According to r2SCAN-D4//ωB97X-D3(BJ), the gas-phase dissociation B(vinyl)Cl2 → B(vinyl)Cl + Cl (remark: not checked against measurements) has a D_0 of 5.08 eV.

At the LC-ωPBE-D3(BJ)/SMD//B3LYP-D4 level, Ge–O bond cleavage in GeF₃-OSiH₃ (a cluster model of SiGe oxide) by aqueous HF₂⁻ (3 further explicit waters, etchant at 1 mol/L, associative path) (remark: this method missed its lab check) shows a Gibbs free energy of the reactant complex relative to the separated reactants at 25 °C of 35.6 kJ mol⁻¹, a ΔG for forming the first intermediate, an adduct, from the separate reactants at 25 °C of -44.7 kJ mol⁻¹, a Gibbs free energy of TS2 (Ge–F bond formation with H transfer) relative to the separated reactants at 25 °C of -32.8 kJ mol⁻¹, a Gibbs energy ΔG of the 2nd intermediate (addition complex) relative to the infinitely separated reactants at 25 °C of -73.5 kJ mol⁻¹, a Gibbs energy ΔG at 25 °C of the third intermediate (an adduct) referenced to infinitely separated reactants of -78.6 kJ mol⁻¹ and a TS4 Gibbs energy ΔG referenced to the separate reactants at 25 °C (Ge–O bond rupture) of -29.8 kJ mol⁻¹.